lanthanum niobate (space group P2/c, No. 13), face: (0 1 0), rich: Nb by r²SCAN+rVV10 -> surface formation energy of the most stable termination of the (010) facet at the upper limit of the niobium chemical potential 0.84 J m⁻²